Simulation summary

Q: What does HSE06 give for Ag on Zn's site in wurtzite ZnO (space group P63mc)?
A: The FWHM at 300 K of the luminescence from electron capture by a centre of charge 0 is 0.56 eV.

Q: What does HSE06 give for the (100) surface of CdBeS2 (space group Pmc21) (ending in CdS over BeS, from the bulk band edges)?
A: The E_vac − E_VBM is 6.0 eV.

Task: estimate the r2SCAN+rVV10 with HSE06 band edges result for antisite Te on the Cd sublattice in ordered Hg0.25Cd0.75Te (space group No. 115) (site 2f at 0.5 0.5 0.25, in the growth that favours it most) (remark: further charges may be stable).
Answer: formation energy at the VBM for charge state +2 0.65 eV, formation energy at the VBM for charge state +1 0.85 eV, formation energy at the VBM for charge state 0 1.17 eV, formation energy at the VBM for charge state -1 2.21 eV and formation energy at the VBM for charge state -2 3.11 eV

Q: What does HSE06 give for Fe migration by the interstitial mechanism in Al2O3 (space group C2/m) (θ-phase, charge +3, unpaired electrons: 5)?
A: The migration barrier height along [0 1 0] is 0.55 eV.

Q: What does r2SCAN with HSE06 band edges give for Al replacing Zn in Zn2BeO3 (space group No. 44)?
A: The E(+/0) - E_VBM is 3.52 eV and the E_CBM - E(+/0) is 0.06 eV.

Task: estimate the r2SCAN result for the (110) face of Na2ZnS2 (space group No. 72) (terminated by Na over S, from the bulk band edges).
Answer: E_vac − E_VBM 3.9 eV

Q: What does r2SCAN give for α-SrAl2O4?
A: The nearest-neighbour bond length d(Al–O) is 1.74 Å and the nearest-neighbour bond length d(Sr–O) is 2.51 Å.

Task: estimate the r2SCAN+U result for the (011) face of MnSO4 (space group No. 63) (terminated by 2 O over 2 O and S, from the bulk band edges).
Answer: electron affinity 2.6 eV

Q: What does r2SCAN give for the (210) surface of KMnO4 (space group Pnma) (ending in O over O and KMnO2, from the bulk band edges)?
A: The E_vac − E_VBM is 8.2 eV.

Q: What does r2SCAN give for the (401) surface of V12O29 (space group C2/m) (ending in O (out of VO) over O, V (out of VO) and O)?
A: The atom-projected moment m of the V atoms closest to the surface is 0.06 μB.

Task: estimate the r2SCAN result for a random alloy of Cu2ZnSi0.625Sn0.375S4 (space group Pmn21).
Answer: heat of formation -0.6 eV atom⁻¹

Q: What does r2SCAN give for the (11-1) face of Ba4ErRu3O12 (space group No. 8) (terminated by BaO over BaO3) (remark: 4f levels left out)?
A: The mean of the two principal surface stresses (tension positive) is 0.6 N/m.

Task: estimate the r2SCAN result for the (100) surface of LuNi4Au (space group F-43m) (ending in half a plane of Au over 2 Ni).
Answer: mean of the two principal surface stresses (tension positive) 1.3 N/m

Q: What does r2SCAN+U give for a random mixed crystal of FexAl1−xBO3 (x = 0.5) (space group No. 167)?
A: The alloy mixing energy E_mix is 9.5 meV per atom, the regular solution parameter Ω is 0.189 eV per shared site, the net spin magnetization is 0.00 μB/atom, the density ρ is 3.93 g/cm³ and the relative excess volume V^E/V_Vegard is 0.2 %.

Task: estimate the r2SCAN with HSE06 band edges result for F replacing Se in wurtz-stannite Cu2HgSiSe4 (site 4b at 0.23 0.16 0.36, in the growth that favours it most).
Answer: formation energy at the VBM for charge state +1 0.56 eV, formation energy at the VBM for charge state 0 1.60 eV and formation energy at the VBM for charge state -1 2.76 eV

Task: estimate the r2SCAN+rVV10 with HSE06 band edges result for F replacing Te in ordered CdTe0.2S0.8 (space group No. 119) (in the growth that favours it most) (remark: further charges may be stable).
Answer: formation energy at the VBM for charge state +1 -0.12 eV and formation energy at the VBM for charge state -1 1.89 eV

Q: What does HSE06 give for Al on Si's site next to F on C's site in 4H-SiC (space group P63mc)?
A: The E_bind for (Al_Si-F_C)^{••} from Al_Si′ + F_C^{•••} (> 0 is attractive) is 2.20 eV and the E_bind for (Al_Si-F_C)^{×} from Al_Si′ + F_C^{•} (> 0 is attractive) is 1.47 eV.

Q: What does r2SCAN give for the (110) face of zircon-type YCrO4 (terminated by 2 O over YCr)?
A: The workfunction is 5.0 eV.

Task: estimate the r2SCAN+rVV10 result for the (010) face of Sr2Sn(Se4)(OH)6·6H2O (space group No. 2) (terminated by H over a half-occupied layer of O and H).
Answer: outward shift δz of outer H atoms with respect to mid-slab 0.07 Å

Task: estimate the r2SCAN result for the (110) face of Mn3GeC (space group No. 140) (terminated by Mn2Ge2 over Mn).
Answer: workfunction 4.1 eV

Task: estimate the r2SCAN with HSE06 band edges result for Al replacing Ge in ilmenite-type MgGeO3 (space group No. 148) (remark: further charges may be stable).
Answer: E(0/-) - E_VBM 1.68 eV and E_CBM - E(0/-) 4.25 eV

Q: What does r2SCAN give for a neutral Cu vacancy in CaCuO2 (space group Cmmm) (Cu-rich) (remark: Another defect let the crystal relax to a form that is 9 meV per atom lower, so the crystal is unstable at 0 K, and these numbers are for the undistorted form)?
A: The energy of formation with atoms fixed at their unrelaxed positions is 2.92 eV and the change in net magnetic moment is 1 μB.

Q: What does r2SCAN+rVV10 give for the (112) face of CaBiS2F (space group No. 129) (terminated by CaS over Bi)?
A: The outward shift δz of outer S atoms with respect to mid-slab is -0.03 Å and the outward shift δz of outer Ca atoms with respect to mid-slab is -0.59 Å.

Q: What does r2SCAN give for the (10-12) face of BaTl2 (space group No. 194) (terminated by Tl over Tl and 2 Ba)?
A: The specific surface energy is 0.5 J m⁻².